* (010) Pd3Ni2 surface (space group C2/c, no. 15), 13.1 Å film: HSE06 hybrid DFT (remark: doubtful: it includes the strain energy of another functional's geometry) surface energy γ 1.52 J/m^2
* (100) Ga4GeSb2Te surface (space group I-42m, no. 121), 15.1 Å film: HSE06 hybrid DFT surface energy γ 0.79 J/m^2